DFT results

[DFT (r2SCAN)] Pb(BF4)F in Cm, no. 8: calculated energy band gap = 5.2 eV
[r2SCAN+rVV10] Ca(HSeO3)2·H2O in P-1: ΔEf = -1.4 eV/atom